CdAl2Te4 in I422, tetragonal | DFT-r2SCAN | density of states within about 0.2 eV of the Fermi energy: 0.164 states/eV per atom
ordered Sc3Al0.5Ga0.5N in Fm-3m, cubic | optB88-vdW | density of states within about 0.2 eV of the Fermi energy: 0.481 states/eV per atom
SrPdCd4 in P-6m2, hexagonal, with the lattice vectors of SrPdAg4 | optB86b-vdW | density of states within about 0.2 eV of the Fermi energy: 0.520 states/eV per atom
Ta3Mo in Immm, orthorhombic | revTPSS | density of states within about 0.2 eV of the Fermi energy: 0.932 states/eV per atom | Fermi velocity averaged over the Fermi surface: 4.679 10⁵ m/s
BaPdGa in P-6m2 | DFT-PBEsol | density of states within about 0.2 eV of the Fermi energy: 0.789 states/eV per atom | Fermi velocity averaged over the Fermi surface: 4.407 10⁵ m/s | G_Hill: 8.48 GPa | Young's modulus (Voigt–Reuss–Hill average): 24.13 GPa | elastic stiffness c11: 79.35 GPa | elastic stiffness c12: 70.56 GPa
TiRh4Zn2Ge in P4/mmm, tetragonal | DFT-HSE06 | density of states within about 0.2 eV of the Fermi energy: 0.204 states/eV per atom
MnFe5 in F-43m, cubic, pressurized to 5 GPa | HISS (remark: doubtful: the run may have ended in a false, metastable or unconverged electronic or spin state) | density of states within about 0.2 eV of the Fermi energy: 0.687 states/eV per atom | spin polarisation near the Fermi level: -71.88 %
VFeF6 in R-3, -2% biaxial strain in the (0001) plane | PBEsol+SOC | density of states within about 0.2 eV of the Fermi energy: 0.652 states/eV per atom | highest spin magnetic moment among all atomic sites: 3.876 μ_B | highest atom-resolved orbital moment m_L in absolute value: 0.069 μ_B
PdSi2 in Fm-3m, cubic, with the lattice vectors of NiSi2 | DFT-HSE06 | density of states within about 0.2 eV of the Fermi energy: 0.216 states/eV per atom | Fermi velocity averaged over the Fermi surface: 7.399 10⁵ m/s
TaBS in R-3m, rhombohedral | vdW-DF2 | density of states within about 0.2 eV of the Fermi energy: 0.169 states/eV per atom
TiS in P-62m, hexagonal | HISS | density of states within about 0.2 eV of the Fermi energy: 0.278 states/eV per atom
Hf2NbN in Cmmm, orthorhombic | DFT-PBEsol | density of states within about 0.2 eV of the Fermi energy: 0.503 states/eV per atom | Fermi velocity averaged over the Fermi surface: 3.560 10⁵ m/s | direction-averaged ω_p: 3.814 eV | ρ_0λ averaged over transport directions: 15.37 10⁻¹⁶ Ω m²
D022 VPt3 in I4/mmm, tetragonal, under uniaxial strain of +1.5% in the [110] direction | optB88-vdW | density of states within about 0.2 eV of the Fermi energy: 0.957 states/eV per atom | Fermi velocity averaged over the Fermi surface: 2.988 10⁵ m/s | spin polarisation near the Fermi level: 31.44 % | highest spin magnetic moment among all atomic sites: 0.641 μ_B; vs experiment: unstrained VPt3 (phase not stated): ordered moment = 1 μB (for V, 1.7 K, atomically ordered)
Ta2RhCo in P4/mmm, tetragonal | SOGGA11 | density of states within about 0.2 eV of the Fermi energy: 0.943 states/eV per atom | direction-averaged ω_p: 5.980 eV | ab-plane unscreened plasma frequency: 6.259 eV | unscreened plasma frequency along c: 5.377 eV | ρ_0λ averaged over transport directions: 7.190 10⁻¹⁶ Ω m² | ab-plane ρ × λ: 6.699 10⁻¹⁶ Ω m²
ordered GeS0.5SeTe0.5 in P3m1, trigonal | HISS+SOC | density of states within about 0.2 eV of the Fermi energy: 0.334 states/eV per atom
Cu2SnTe3 in Imm2, +0.8% biaxial strain in the (001) plane | LAK | density of states within about 0.2 eV of the Fermi energy: 0.074 states/eV per atom
YZrCu2Sn2 in P-6m2, hexagonal | DFT-HSE06 | density of states within about 0.2 eV of the Fermi energy: 0.308 states/eV per atom | G_Hill: 57.51 GPa | Young's modulus (Voigt–Reuss–Hill average): 142.9 GPa | elastic stiffness c11: 187.6 GPa | elastic stiffness c12: 66.36 GPa | elastic stiffness c13: 59.52 GPa
HfCuGe in P63mc, hexagonal, with the lattice vectors of HfCuSn | DFT-HSE06 | density of states within about 0.2 eV of the Fermi energy: 0.228 states/eV per atom
AlPdNiIn in F-43m, cubic | SOGGA11 | density of states within about 0.2 eV of the Fermi energy: 0.419 states/eV per atom | Fermi velocity averaged over the Fermi surface: 8.086 10⁵ m/s
CuHf3N4 in Pm-3m, cubic | DFT (LDA) | density of states within about 0.2 eV of the Fermi energy: 0.283 states/eV per atom
GePb3C3Sn in R3m, rhombohedral | DFT-HSE06 | density of states within about 0.2 eV of the Fermi energy: 0.247 states/eV per atom
YN2 in C2/c | DFT-HSE06 | density of states within about 0.2 eV of the Fermi energy: 0.394 states/eV per atom
LaHfP2 in R-3m, rhombohedral, with the lattice vectors of SrHfP2 | DFT-r2SCAN | density of states within about 0.2 eV of the Fermi energy: 0.370 states/eV per atom | Fermi velocity averaged over the Fermi surface: 6.606 10⁵ m/s | direction-averaged ω_p: 4.725 eV | ab-plane unscreened plasma frequency: 4.834 eV | unscreened plasma frequency along c: 4.499 eV | ρ_0λ averaged over transport directions: 16.10 10⁻¹⁶ Ω m²
Zr7Au in P4/mmm, tetragonal | AM05 | density of states within about 0.2 eV of the Fermi energy: 1.195 states/eV per atom
MoAl3 in P63/mmc, hexagonal | DFT-r2SCAN | density of states within about 0.2 eV of the Fermi energy: 0.685 states/eV per atom
RuCoNiAl3 in P4mm, tetragonal, biaxial ε_∥ = -1%, (110) plane | DFT-PBEsol | density of states within about 0.2 eV of the Fermi energy: 0.397 states/eV per atom | E_strain: 3.233 meV atom⁻¹ | mean in-plane stress σ_∥ (positive = tensile): -4.372 GPa
MoV in Pm-3m, cubic | DFT-r2SCAN | density of states within about 0.2 eV of the Fermi energy: 0.678 states/eV per atom | Fermi velocity averaged over the Fermi surface: 6.679 10⁵ m/s
SrLaGa4 in I-4m2, tetragonal, with the lattice vectors of SrLaSi4 | r2SCAN+D3(BJ) | density of states within about 0.2 eV of the Fermi energy: 0.683 states/eV per atom
ZrAg2Au in I4/mmm | DFT-HSE06 | density of states within about 0.2 eV of the Fermi energy: 0.480 states/eV per atom | Fermi velocity averaged over the Fermi surface: 5.016 10⁵ m/s
Y2PtAu in P4/mmm, tetragonal | DFT-PBEsol (remark: doubtful) | density of states within about 0.2 eV of the Fermi energy: 0.724 states/eV per atom | Fermi velocity averaged over the Fermi surface: 5.216 10⁵ m/s
BaPt3 in R-3m | DFT (LDA) (remark: doubtful) | density of states within about 0.2 eV of the Fermi energy: 0.563 states/eV per atom | Fermi velocity averaged over the Fermi surface: 5.604 10⁵ m/s
TiVSeTe3 in P3m1 | SOGGA | density of states within about 0.2 eV of the Fermi energy: 0.575 states/eV per atom | spin polarisation near the Fermi level: -19.93 % | highest spin magnetic moment among all atomic sites: 0.925 μ_B